First-principles data

r2SCAN+D3(BJ)-ATM gives fluorite-type SrCl2 (space group Fm-3m) (-2% biaxial strain in the (001) plane) a low-frequency dielectric constant of 6.7. When unstrained SrCl2 (Fm-3m) is measured, the static permittivity is 9.19 (298 K).
PBE predicts that ZrHfO4 (space group P-4m2) has an atomic volume of 11.4 Å³ per atom.
AM05 gives W4Cr (space group R-3m) ((11-20) in-plane biaxial strain of -1%) a density of states within about 0.2 eV of the Fermi energy of 0.542 states/eV per atom.
PBEsol predicts that TiNb3 (space group P2/m) (remark: doubtful) has a ⟨v_F⟩ of 3.285 10⁵ m/s.
HSE06@PBE predicts that BaSr2O3 (space group P-3m1) (uniaxial strain ∥ [0001]: -2%) has a calculated lowest direct bandgap of 4.292 eV.
PBE predicts that Cu4SnBi10 (space group R3m) (on the lattice of Cu4SnSb10) has a density of states within about 0.4 eV of the Fermi energy of 0.551 states/eV per atom.
MACE-MPA-0 (machine-learned potential) gives HfZrCN (space group P-6m2) (-3% biaxial strain in the (0001) plane) an atomic volume of 12.0 Å³ per atom.
PBEsol predicts that HgZn2Pb (space group F-43m) has a density of states within about 0.2 eV of the Fermi energy of 0.405 states/eV per atom and a ⟨v_F⟩ of 11.06 10⁵ m/s.